Computed values

PBEsol at r2SCAN's lattice predicts that a silicon substitutional on hafnium complexed with a silicon substitutional on hafnium in ordered Hf0.5Zr0.5O2 [Pc] (C1-symmetric defect in the 0 charge state, polar orthorhombic host with alternating hafnium and zirconium (001) planes) has a mean Si–O distance (3 O neighbours) at the defect Si with the shorter distance to its nearest O, 96-site cell, 1 k-point of 1.738 Å and an average Si–O bond length over 3 neighbors, defect's Si with the longer nearest-O distance, 96-site supercell, single k-point of 1.751 Å.

HSE06-D3(BJ)//r2SCAN+rVV10 predicts that the reaction Al(N2H4)2* + 3 F* → Al vacancy + AlF3(N2H4)2(g) at a top Al atom (originally bonded to 6 F) on sixfold-coordinated site on the α-AlF3 (01-12) surface (1.92 nm^2 surface supercell) (remark: not checked against measurements; a state may be metastable) has an energy to desorb the etch product of 4.95 eV.